a-Al2O3-coated a-InGaZnO4, O vacancy with added S (charge 0; 5.3 Å into the amorphous Al2O3 from the interface; nearest its centre are S at 0.0 Å, Al at 2.2 Å and Al at 2.3 Å) in a stack / PBEsol on HSE06 geometries (remark: atoms' shifts narrowly missed their lab check; one small model of the interface) / initial-state Al 2p binding-energy shift caused by the defect (one atom 3.3 Å from the defect's centre): 0.21 eV / initial-state O 1s binding-energy shift caused by the defect (one atom 3.3 Å from the defect's centre, the lower in value of 2 sorts there): 0.03 eV / initial-state O 1s binding-energy shift caused by the defect (one atom 3.3 Å from the defect's centre, the higher in value of 2 sorts there): 0.12 eV